(110)-oriented silicon in which every top surface atom carries one H atom, etch step (*Si)(*SiH)2Si• + SF6(g) → (*Si)(*SiH)2SiF + SF5(g) (the dangling bond taking F from SF6), 1.25 nm² cell
functional: r2SCAN+rVV10
dipole change Δμ per cell along the outward surface normal (TS minus starting surface): -0.22 e Å
TS Hirshfeld charge (reacting Si atom): 0.08 e
TS Hirshfeld charge (reacting S atom): 0.61 e
TS Hirshfeld charge (reacting F atom): -0.14 e
Δμ per cell along the outward normal (final minus initial surface, any gaseous product removed): -0.09 e Å

the gas-phase abstraction Al(CH3)3 + CF3 → Al(CH2)(CH3)2 + CHF3
functional: transition-state theory with Eckart tunneling on ωB97M-V//ωB97X-D3(BJ)
base-10 logarithm of the high-pressure-limit probability of reaction per collision at 100 °C: -8.2
base-10 logarithm of the high-pressure-limit probability of reaction per collision at 200 °C: -7.6
base-10 logarithm of the high-pressure-limit probability of reaction per collision at 300 °C: -7.2
base-10 logarithm of the high-pressure-limit probability of reaction per collision at 400 °C: -6.9

gaseous Sb(NH2)3, name: triamidoantimony
functional: G0W0@ωB97X-D3(BJ)//ωB97X-D3(BJ)
remark: not checked against measurements
EB of occupied level 2 (numbered from the HOMO, degenerate levels grouped): 9.2 eV
EB of occupied level 3 (numbered from the HOMO, degenerate levels grouped): 10.5 eV
EB of occupied level 4 (numbered from the HOMO, degenerate levels grouped): 11.1 eV
EB of occupied level 5 (numbered from the HOMO, degenerate levels grouped): 12.7 eV
EB of occupied level 6 (numbered from the HOMO, degenerate levels grouped): 13.6 eV
EB of occupied level 7 (numbered from the HOMO, degenerate levels grouped): 15.9 eV

Cu at the Rh(111)/bilayer graphene coincidence interface, one solute atom per 0.81 nm², matched at 13:16 surface cells, rotated by 13.9°, graphene strained by -1.6% and -1.6%
functional: r2SCAN+rVV10
remark: not checked against measurements; an idealized interface, with no sites tried inside the graphene
segregation energy at the most stable site, relative to a substitutional site in bulk Rh (negative = favorable segregation): -0.37 eV

uncovered (111) face of aluminum, C atom (bonded to 3 H and Al; one of 2 alike) of intact adsorbed AlMe2(OiPr), coverage 0.91 per nm²
functional: RPBE ΔSCF on r2SCAN+rVV10 geometries
remark: its lab check passed, but had no case like this
EB(C 1s) (EF = 0, calibrated to one experimental line): 283.55 eV

OH-covered β-Ga2O3(010) (terminal hydroxyl density 5.8 nm⁻², bridging hydroxyl density 5.8 nm⁻²), surface Ga atom (bonded to 5 O; 1.6 Å below the adsorbate-free surface's top heavy atom) beside the adsorbed product of the step O-H* + Si2Cl6 → O-Si(SiCl3)Cl2* + HCl (SiCl3 = trichlorosilyl), coverage 0.73 per nm²
functional: r2SCAN+rVV10
remark: the product may have lower forms
Ga-O bond length (min): 1.84 Å
largest bonded Ga–O distance: 2.10 Å

monoclinic hafnium(IV) oxide (P2_1/c), H–vacancy complex (H_{i}–Va_{O}), on the O site with 3 Hf neighbours at a mean 2.08 Å, net spin 0 μB at charge +3 and 1 μB at charge +2
functional: r²SCAN
remark: one charge is never the lowest (negative U); the pair isn't bound at some charges; from an extrapolated curve; such barriers missed their lab check, and real ones can be far lower
classical electron trapping barrier from configuration-coordinate potential energy curves, defect charge +3 before capture: 0.11 eV

monoclinic ZrO2 (P21/c), Ni on Zr's site, charge -1, spin 1/2, about C1 symmetry, nucleus: Ni with 6 O at 1.86 to 2.19 Å, part of the defect and with the most spin
functional: HSE06
remark: transition-metal guests' couplings missed their lab check; the orbital term is left out, and may be large
dipolar hyperfine parameter T for ⁶¹Ni (A∥ = A_iso + 2T): -65.7 MHz

gallium zinc oxide (amorphous, 1 Ga per 5 Zn), Zn atom (bonded to 4 O at 1.94 to 2.06 Å) (the higher in coupling of 2 such), defect-free, quenched sample 3
functional: LAK on r2SCAN geometries
remark: such values missed their lab check; a learned potential made the glass
C_Q(⁶⁷Zn): 20.4 MHz

cubic indium monophosphide (F-43m), vacancy–N complex (Va_{P}–N_{P}), charge +3, atom: In with 1 N at 2.16 Å, 2 P at 2.53 Å and 1 In at 3.40 Å, 2.2 Å from the defect
functional: PBEsol ΔSCF on r2SCAN geometries
remark: such values missed their lab check, which had only other elements; one k-point can split like atoms by about 0.3 eV; less sure, as charge may have moved towards the hole
In 3d binding energy shift with respect to the pristine bulk: 1.28 eV

AlSb (aluminium antimonide) (F-43m), Ge_Al at the Sb core of the 90° Shockley partial dislocation, Burgers vector 1/6⟨112⟩, line along ⟨110⟩, glide plane (111), core structure: glide set, with the double-period reconstruction, one defect per 17.5 Å of line
functional: HSE06 on r2SCAN geometries
remark: not checked against measurements; includes the potential of a charged line, which depends on the cell
+1/-1 charge-state transition energy at the dislocation core, referenced to the bulk valence band edge: 0.61 eV
-1/-2 charge-state transition energy at the dislocation core, referenced to the bulk valence band edge: 0.81 eV

low quartz (silicon(IV) oxide), Mg–Ga complex (Mg_{Si}–Ga_{Si}), charge 0, spin 1/2, about C1 symmetry, nucleus: Si with 4 O at 1.56 to 1.66 Å, 4.26 Å from the atom with the most spin
functional: HSE06
remark: the isotropic part lacks core polarization
Fermi-contact hyperfine coupling a for silicon-29: -0.71 MHz
A_dip(²⁹Si) (A∥ = A_iso + 2A_dip): -0.26 MHz

Br-Ge(100) surface (2×1, 1 Br on each dimer atom), etch step (*Ge)GeBr3 + HBr(g) → *GeH + GeBr4(g) (HBr breaking the last Ge-Ge back bond; once the site has reacted with 2 HBr), 1.28 nm² cell
functional: r2SCAN+rVV10
remark: includes the strain of a crowded layer; the saddle covers only a later part of the step; so low a frequency is only rough
TS imag. freq. (lower limit): 145 cm^-1

underdense amorphous InGaZnO4 of density 4.75 g/cm³, metal atom (of those within 4 Å) whose 1s level changes most at an O vacancy (charge +2)
functional: LAK ΔSCF on r2SCAN geometries
remark: not checked against measurements; a learned potential made the glass; some sites aren't minima in HSE06; some sites include a lasting rearrangement of the glass
In 3d binding energy shift scatter (1σ, 13 sites where the selected atom is In): 0.30 eV

F-for-O substitution in amorphous In-Zn oxide with 1 In to every 3 Zn, at an O site originally bonded to Zn at 1.95 Å, Zn at 1.98 Å, Zn at 2.01 Å, In at 2.22 Å
functional: r²SCAN
remark: a learned potential made the glass; not checked against measurements; one site in one model
Fermi level, counted upwards from the conduction band minimum, at which the ion takes two electrons and parts into a neutral O vacancy and a distant ion (charge +1): 0.85 eV

amorphous In2O3, O atom (bonded to 3 In; 3.55 Å from the defect) at interstitial H (charge +1; as a hydroxyl; nearest metals In at 2.6 Å, In at 2.7 Å, In at 3.1 Å, In at 3.3 Å and In at 3.4 Å)
functional: HSE06 on r2SCAN geometries
remark: such values missed their lab check; a learned potential made the glass; includes a lasting rearrangement of the glass
¹⁷O quadrupolar coupling constant C_Q: 6.40 MHz

rutile SnO2 (P42/mnm), S on O's site, net spin 1 μB at charge +1 and 0 μB at charge 0
functional: HISS
remark: one charge is never the lowest (negative U); this method missed its lab check
(+/0) thermodynamic transition level above the valence band edge: 1.68 eV
(+/0) thermodynamic transition level below the conduction band edge: 2.37 eV

gas-phase TS for protolytic formation of BI3 from BBrI2 and HI with release of HBr, singlet path
functional: ωB97X-D3(BJ)
abs(ν_imag): 892 cm^-1
additional inter-reactant Br–I bond distance: 3.26 Å
Br-I Mayer bond order (extra bond between the reactants): 0.13
overall charge on the first reactant's atoms by Hirshfeld (stockholder) partitioning: -0.16 e

intermediate complex in the gas-phase conversion of IrCl3 and SiH2Cl2 into Ir(SiHCl2)Cl2 and HCl, triplet, whose only reacting bonds are the old Ir-Cl and the new Ir-Si
functional: ωB97X-D3(BJ)
d(H–Cl) for the bond formed by the reaction: 2.54 Å
bond order (Mayer) of the H–Cl bond formed on going from reactants to products: 0.03

gallium zinc oxide (amorphous, 2 Ga per 1 Zn), O atom (bonded to 2 Ga; 1.44 Å from the defect) at interstitial H (charge +1; as a hydroxyl; nearest metals Ga at 2.2 Å, Ga at 2.4 Å, Ga at 2.6 Å, Ga at 3.1 Å and Zn at 3.3 Å)
functional: LAK on r2SCAN geometries
remark: such values missed their lab check; a learned potential made the glass
¹⁷O quadrupolar coupling constant C_Q: 4.92 MHz

(0001)-oriented β-Si3N4 covered by OH and NH species at respective areal densities of 6.0 and 6.0 per nm², etch step (*N)SiF3 + HF(g) + HF(g) → *NH + HF(g) + SiF4(g) (HF breaking the last Si-N back bond, with a second HF as the proton's relay; once the site has reacted with 2 HF), 1.50 nm² cell
functional: rev-vdW-DF2//r2SCAN+rVV10
remark: not checked against measurements; the adsorbed state has already changed a bond; the surface is metastable, as it has a lower form
coadsorption energy E_coads of both reactant molecules (negative = bound): -1.09 eV

Si(001)/SiO2/Hf0.5Zr0.5O2 stack, Si atom (bonded to 4 O at 1.57 to 1.70 Å; 3.5 Å from the defect's centre; 0.9 Å into the amorphous Hf0.5Zr0.5O2 from the SiO2/Hf0.5Zr0.5O2 interface nearest the channel's lower face) at an O vacancy (charge +2; 2.3 Å into the amorphous SiO2 from the SiO2/Hf0.5Zr0.5O2 interface nearest the channel's lower face) in a stack
functional: r2SCAN ΔSCF on HSE06 geometries
remark: atoms' shifts narrowly missed their lab check; one small model of the interface; includes a wider rearrangement of the stack; atoms move off their sites; a final state kept from drawing electrons into an empty level; the frozen core made Si's shifts 12% too large in test molecules; includes this model's interface dipole
binding-energy shift of the Si 2p photoemission line from its mean position in the defect-free Si interior: 3.69 eV

a Ga vacancy near the interface of Al2O3 on As-terminated In0.5Ga0.5As(001), 5.4 Å into the In0.5Ga0.5As from interface 2, the lower As-terminated (001) face of In0.5Ga0.5As against Al2O3, at a site bonded to 4 As
functional: r²SCAN
remark: one site in one model; one charge is only metastable; the defect moves or rebonds away from this site; includes a wider rearrangement of the stack; the same calculation in HSE06 missed its lab check
(-1/-2) charge transition level above the VBM of In0.5Ga0.5As: 0.54 eV
(-1/-3) charge transition level above the VBM of In0.5Ga0.5As: 0.50 eV

CaO (burnt lime) (Fm-3m), in shear on (111) along [11-2], other stresses relaxed
functional: HSE06 on r2SCAN geometries
remark: past the first instability in r2SCAN; on a coarse k-mesh that may miss the band edges
Eg at the highest stress reached with r2SCAN: 3.54 eV